{"formula": "brezinaite (Cr3S4)", "sg": "C2/m, no. 12", "case": "(001) surface plane, d_slab = 10.8 Å", "xc": "PBE", "density of states within about 0.2 eV of the Fermi energy [states/eV per atom]": 0.474, "spin polarization around the Fermi energy [%]": 26.72, "largest single-site spin moment (m_max) [μ_B]": 2.458}